DFT results

## trigonal AsB3N2 (No. 156), point defect B_As^0 (site 2 of 2), periodic cell with 48 atoms
TM results
N(E) within ~0.4 eV of EF: 0.058 states/eV per atom

## tetragonal V2Ru intermetallic (No. 139), point defect B_i^0, periodic cell with 27 atoms
GGA-PBEsol results
N(E) within ~0.4 eV of EF: 0.857 states/eV per atom

## rhombohedral tantalum sulfide (TaS2) (No. 166), point defect Pt_Ta, 1 out of 8
DFT-LDA results
N(E) within ~0.4 eV of EF: 0.478 states/eV per atom

## tetragonal Al2Cu2IrPtZr2 (No. 115)
HSE06 hybrid DFT results
N(E) within ~0.4 eV of EF: 0.411 states/eV per atom

## triclinic C4N4Nb5Zr3 (No. 1), point defect C_N^0 (site 2 of 4), periodic cell with 32 atoms
GGA-PBEsol results
N(E) within ~0.4 eV of EF: 0.338 states/eV per atom

## cubic LaMnAl3 intermetallic (No. 221)
GGA-PBEsol results
N(E) within ~0.4 eV of EF: 0.385 states/eV per atom
GH: 59.90 GPa
VRH Young's modulus: 147.6 GPa
elastic constant C11: 241.6 GPa
elastic constant C12: 17.08 GPa
elastic constant C44: 38.25 GPa

## CaCuO2 (Cmmm)
GGA-PBEsol results
N(E) within ~0.4 eV of EF: 0.333 states/eV per atom
GH: 51.66 GPa
VRH Young's modulus: 135.3 GPa
ν (Hill average): 0.309
polycrystalline longitudinal elastic wave velocity vl: 6.275 km/s
transverse elastic wave velocity in the polycrystal: 3.297 km/s

## tetragonal F5NaNbORb2 (No. 107), point defect V_F^0 (2-fold site), periodic cell with 30 atoms
r2SCAN meta-GGA results
remark: doubtful: the average over energy may be far from the value at the Fermi level itself, and can even change the other way
N(E) within ~0.4 eV of EF: 0.302 states/eV per atom

## tetragonal TiAl3 intermetallic (No. 139)
revTPSS results
N(E) within ~0.4 eV of EF: 0.382 states/eV per atom

## Ti3Pd5 (P4/mmm), Hf substituting for Ti (next to 9 Pd and 5 Ti), 1 in 12
HISS results
N(E) within ~0.4 eV of EF: 0.415 states/eV per atom

## tetragonal ClCs2I5Nb (No. 107), point defect V_I^0 (site 1 of 2), periodic cell with 36 atoms
r2SCAN+SOC results
N(E) within ~0.4 eV of EF: 0.759 states/eV per atom

## Ti2RhPtGa2 (P-6m2), neutral Ga-on-Ti antisite, 36-atom cell
GGA-PBEsol results
N(E) within ~0.4 eV of EF: 0.607 states/eV per atom

## monoclinic As3Cu2SbSn2 (No. 5)
HSE06 hybrid DFT results
N(E) within ~0.4 eV of EF: 0.351 states/eV per atom

## In4Sn5 (I4/mmm), Pb substituting for Sn (next to 8 In and 4 Sn), 1 in 15
vdW-DF2 results
remark: doubtful
N(E) within ~0.4 eV of EF: 0.466 states/eV per atom

## monoclinic Fe3PtPd3Ni5 intermetallic (No. 6), point defect Ni_Pd^0 (next to 4 Fe, 3 Ni, 3 Pd and 2 Pt), periodic cell with 24 atoms
r2SCAN meta-GGA results
N(E) within ~0.4 eV of EF: 0.638 states/eV per atom
spin polarization near the Fermi level: -55.80 %
total magnetic moment per cell: 30.79 Bohr magnetons
largest local magnetic moment (spin contribution): 3.421 Bohr magnetons

## MgPt4Pd4 (I4/mmm)
HSE06 hybrid DFT results
N(E) within ~0.4 eV of EF: 0.659 states/eV per atom

## BaPd5Au7 (Imm2)
GGA-PBEsol results
N(E) within ~0.4 eV of EF: 0.505 states/eV per atom
GH: 36.86 GPa
VRH Young's modulus: 101.4 GPa
ν (Hill average): 0.376

## CuGaSn3O8 (Cm), neutral O vacancy (site 6 of 6), 26-atom cell
HSE06 hybrid DFT results
N(E) within ~0.4 eV of EF: 0.002 states/eV per atom

## hexagonal Mg3Pd intermetallic (No. 185), point defect V_Mg^0 (site 2 of 4), periodic cell with 24 atoms
r2SCAN+SOC results
N(E) within ~0.4 eV of EF: 0.419 states/eV per atom

## orthorhombic titanium gallium oxide (Ti3GaO) (No. 63), point defect Nb_Ti (site 2 of 2), 1 out of 18
HSE06 hybrid DFT results
N(E) within ~0.4 eV of EF: 0.426 states/eV per atom

## monoclinic Ba4Mo2OS7 (No. 12)
r2SCAN meta-GGA results
N(E) within ~0.4 eV of EF: 0.419 states/eV per atom
formation energy referenced to the I4/mmm phases of Ba2MoO4 and Ba2MoS4: -8.717 meV/atom

## hexagonal zirconium ruthenium aluminum carbide (Zr4RuAlC2) (No. 187)
r2SCAN+SOC results
N(E) within ~0.4 eV of EF: 0.519 states/eV per atom

## cubic CSc3Si (No. 221), point defect V_C^0, periodic cell with 35 atoms
HSE06 hybrid DFT results
N(E) within ~0.4 eV of EF: 0.509 states/eV per atom

## Au4Cu (I4/mmm)
r2SCAN meta-GGA results
remark: doubtful
N(E) within ~0.4 eV of EF: 0.250 states/eV per atom